We ran PBEsol on Pb2AlNbO6 (Fm-3m, no. 225) and found that its elastic constant C44 is 107.5 GPa, its Poisson's ratio (Hill average) is 0.281, its longitudinal speed of sound in a polycrystal is 5.970 km/s, its transverse speed of sound in a polycrystal is 3.297 km/s and its elastic Debye temperature is 478.1 K.
We ran GFN1-xTB (tight binding) on In2Ga5AlP8 (P3m1) and found that its elastic constant C44 is 27.71 GPa, its Poisson's ratio (Hill average) is 0.290, its Vickers hardness (empirical estimate) is 5.220 GPa, its longitudinal speed of sound in a polycrystal is 5.519 km/s, its transverse speed of sound in a polycrystal is 3.002 km/s and its elastic Debye temperature is 350.2 K.
We ran PBEsol on Ba2Ag2AsSb (P-6m2, no. 187) and found that its elastic constant C44 is 27.49 GPa, its Poisson's ratio (Hill average) is 0.246, its longitudinal speed of sound in a polycrystal is 3.627 km/s, its transverse speed of sound in a polycrystal is 2.104 km/s and its elastic Debye temperature is 227.4 K.
When Ti2NiAu (P4mm, no. 99) is calculated with MACE-MPA-0 (machine-learned potential), the elastic constant C44 is 85.17 GPa, the Poisson's ratio (Hill average) is 0.314, the longitudinal speed of sound in a polycrystal is 4.897 km/s, the transverse speed of sound in a polycrystal is 2.553 km/s and the elastic Debye temperature is 342.8 K.
We ran PET-OMAD-S (machine-learned potential) on WMo3C4 (P-6m2, no. 187) and found that its elastic constant C44 is 224.8 GPa, its Poisson's ratio (Hill average) is 0.228, its longitudinal speed of sound in a polycrystal is 7.714 km/s, its transverse speed of sound in a polycrystal is 4.579 km/s and its elastic Debye temperature is 696.0 K.
When CoNi5 (P-62m) is calculated with EAM (force field), the elastic constant C44 is 56.49 GPa, the Poisson's ratio (Hill average) is 0.306, the longitudinal speed of sound in a polycrystal is 5.407 km/s, the transverse speed of sound in a polycrystal is 2.858 km/s and the elastic Debye temperature is 427.7 K.
When Ba3AsCl3 (Pm-3m, no. 221) is calculated with N12, the elastic constant C44 is 11.44 GPa, the Poisson's ratio (Hill average) is 0.255, the longitudinal speed of sound in a polycrystal is 3.692 km/s, the transverse speed of sound in a polycrystal is 2.117 km/s and the elastic Debye temperature is 209.3 K.
We ran GAM on Pb2AlTaO6 (Fm-3m) and found that its elastic constant C44 is 108.9 GPa, its Poisson's ratio (Hill average) is 0.291, its longitudinal speed of sound in a polycrystal is 5.303 km/s, its transverse speed of sound in a polycrystal is 2.881 km/s and its elastic Debye temperature is 411.4 K.
When IrCu5 (R32, no. 155) is calculated with PET-OMAD-S (machine-learned potential), the elastic constant C44 is 45.75 GPa, the Poisson's ratio (Hill average) is 0.362, the longitudinal speed of sound in a polycrystal is 4.666 km/s, the transverse speed of sound in a polycrystal is 2.169 km/s and the elastic Debye temperature is 318.4 K.
We ran PET-MAD-S 1.6 (machine-learned potential) on ZnCd5S2Te4 (P3m1, no. 156) and found that its elastic constant C44 is 12.81 GPa, its Poisson's ratio (Hill average) is 0.340, its longitudinal speed of sound in a polycrystal is 3.484 km/s, its transverse speed of sound in a polycrystal is 1.714 km/s and its elastic Debye temperature is 183.2 K.
We ran PET-MAD-S 1.6 (machine-learned potential) on NaRhSe2 (R-3m) and found that its elastic constant C44 is 27.27 GPa, its Poisson's ratio (Hill average) is 0.267, its longitudinal speed of sound in a polycrystal is 4.142 km/s, its transverse speed of sound in a polycrystal is 2.337 km/s and its elastic Debye temperature is 283.8 K.
When Ga3Al2PSb4 (R3m, no. 160) is calculated with PET-OMAD-S (machine-learned potential), the elastic constant C44 is 24.81 GPa, the Poisson's ratio (Hill average) is 0.275, the Vickers hardness (empirical estimate) is 4.237 GPa, the longitudinal speed of sound in a polycrystal is 4.337 km/s, the transverse speed of sound in a polycrystal is 2.417 km/s and the elastic Debye temperature is 267.1 K.
When Hf2TiNbGe2 (P-4m2, no. 115) is calculated with PET-OMat-S (machine-learned potential), the elastic constant C44 is 78.20 GPa and the Poisson's ratio (Hill average) is 0.314.
When BeZn3S4 (I-42m, no. 121) is calculated with PET-OMAD-S (machine-learned potential), the elastic constant C44 is 53.59 GPa, the Poisson's ratio (Hill average) is 0.286, the longitudinal speed of sound in a polycrystal is 5.846 km/s, the transverse speed of sound in a polycrystal is 3.201 km/s and the elastic Debye temperature is 407.0 K.
When MgZn3S3Te (P3m1, no. 156) is calculated with PET-OMAD-S+D3(BJ) (machine-learned potential), the elastic constant C44 is 16.49 GPa, the Poisson's ratio (Hill average) is 0.347, the longitudinal speed of sound in a polycrystal is 4.660 km/s, the transverse speed of sound in a polycrystal is 2.254 km/s and the elastic Debye temperature is 271.9 K.
We ran PET-MAD-S 1.6 (machine-learned potential) on PtAg5 (P-62m, no. 189) and found that its elastic constant C44 is 28.72 GPa, its Poisson's ratio (Hill average) is 0.358, its longitudinal speed of sound in a polycrystal is 3.560 km/s, its transverse speed of sound in a polycrystal is 1.675 km/s and its elastic Debye temperature is 218.3 K.
When BeHg4Te5 (I-4, no. 82) is calculated with PET-OMat-S (machine-learned potential), the elastic constant C44 is 23.13 GPa, the highest zone-centre vibration of the computed cell is 395.4 cm⁻¹, the Poisson's ratio (Hill average) is 0.303, the longitudinal speed of sound in a polycrystal is 2.831 km/s, the transverse speed of sound in a polycrystal is 1.504 km/s and the elastic Debye temperature is 155.3 K.
When KIrS2 (R-3m, no. 166) is calculated with PET-MAD-S 1.6+D3(BJ) (machine-learned potential), the elastic constant C44 is 39.59 GPa, the Poisson's ratio (Hill average) is 0.260, the longitudinal speed of sound in a polycrystal is 4.505 km/s, the transverse speed of sound in a polycrystal is 2.566 km/s and the elastic Debye temperature is 314.5 K.
We ran SevenNet-l3i5 (machine-learned potential) on Rb2NaZrOF5 (I4mm, no. 107) and found that its elastic constant C44 is 21.02 GPa, its Poisson's ratio (Hill average) is 0.265, its longitudinal speed of sound in a polycrystal is 4.023 km/s, its transverse speed of sound in a polycrystal is 2.276 km/s and its elastic Debye temperature is 289.7 K.
When Pb4SSe2Te (P4/mmm, no. 123) is calculated with PBEsol, the elastic constant C44 is 15.47 GPa, the Poisson's ratio (Hill average) is 0.270, the longitudinal speed of sound in a polycrystal is 3.301 km/s, the transverse speed of sound in a polycrystal is 1.853 km/s and the elastic Debye temperature is 199.8 K.
When Ta5Pd (P4/mmm, no. 123) is calculated with PET-OMat-S (machine-learned potential), the elastic constant C44 is 64.79 GPa, the Poisson's ratio (Hill average) is 0.380, the longitudinal speed of sound in a polycrystal is 4.017 km/s, the transverse speed of sound in a polycrystal is 1.764 km/s and the elastic Debye temperature is 227.2 K.
When HfVI6 (P-31m) is calculated with PET-OMat-S+D3(BJ) (machine-learned potential) (remark: not the ground state), the elastic constant C44 is 3.05 GPa and the Poisson's ratio (Hill average) is 0.238.
When La3YAl8 (P3m1, no. 156) is calculated with PET-OMat-S (machine-learned potential), the elastic constant C44 is 51.13 GPa, the Poisson's ratio (Hill average) is 0.212, the longitudinal speed of sound in a polycrystal is 5.390 km/s, the transverse speed of sound in a polycrystal is 3.260 km/s and the elastic Debye temperature is 382.5 K.
When YScCu2O2Se2 (P4mm, no. 99) is calculated with SevenNet-0+D3(BJ) (machine-learned potential), the elastic constant C44 is 15.20 GPa and the Poisson's ratio (Hill average) is 0.375.
When Al5P2Sb3 (I-4m2, no. 119) is calculated with PET-OMat-S+D3(BJ) (machine-learned potential), the elastic constant C44 is 43.30 GPa, the Poisson's ratio (Hill average) is 0.282, the Vickers hardness (empirical estimate) is 4.985 GPa, the longitudinal speed of sound in a polycrystal is 5.426 km/s, the transverse speed of sound in a polycrystal is 2.988 km/s and the elastic Debye temperature is 338.0 K.
When TaTiN (P31m, no. 157) is calculated with MACE-MPA-0 (machine-learned potential), the elastic constant C44 is 88.61 GPa, the Poisson's ratio (Hill average) is 0.317, the longitudinal speed of sound in a polycrystal is 6.070 km/s, the transverse speed of sound in a polycrystal is 3.143 km/s and the elastic Debye temperature is 446.9 K.
We ran SevenNet-0 (machine-learned potential) on Mg2HgSSe2 (P3m1, no. 156) and found that its elastic constant C44 is 9.14 GPa, its Poisson's ratio (Hill average) is 0.371, its longitudinal speed of sound in a polycrystal is 3.657 km/s, its transverse speed of sound in a polycrystal is 1.658 km/s and its elastic Debye temperature is 185.6 K.
We ran PET-OMat-S (machine-learned potential) on Sr2ScAg3 (P4/mmm) and found that its elastic constant C44 is 17.45 GPa, its Poisson's ratio (Hill average) is 0.315, its longitudinal speed of sound in a polycrystal is 3.312 km/s, its transverse speed of sound in a polycrystal is 1.721 km/s and its elastic Debye temperature is 191.9 K.
When ScPtNiSn (F-43m) is calculated with HSE06, the elastic constant C44 is 60.39 GPa and the Poisson's ratio (Hill average) is 0.392.
When TiPtAl2 (P4/mmm, no. 123) is calculated with EAM (force field) (remark: doubtful: it relaxed to a cell whose proportions differ from the given one's by over 8%), the elastic constant C44 is 41.71 GPa, the Poisson's ratio (Hill average) is 0.372, the longitudinal speed of sound in a polycrystal is 4.743 km/s, the transverse speed of sound in a polycrystal is 2.143 km/s and the elastic Debye temperature is 285.0 K.
When Ta2VPt (P4/mmm, no. 123) is calculated with MACE-MPA-0 (machine-learned potential), the elastic constant C44 is 65.47 GPa, the Poisson's ratio (Hill average) is 0.369, the longitudinal speed of sound in a polycrystal is 4.317 km/s, the transverse speed of sound in a polycrystal is 1.968 km/s and the elastic Debye temperature is 260.5 K.
When MgHfO3 (R-3) is calculated with SevenNet-0 (machine-learned potential), the elastic constant C44 is 65.45 GPa, the Poisson's ratio (Hill average) is 0.297, the longitudinal speed of sound in a polycrystal is 5.774 km/s, the transverse speed of sound in a polycrystal is 3.102 km/s and the elastic Debye temperature is 454.1 K.